First-principles data

MoW6Al [C2/m] / HISS / average volume per atom: 15 Å³ per atom
La₂Ir [P-3m1, No. 164] / DFT-PBEsol / average volume per atom: 33 Å³ per atom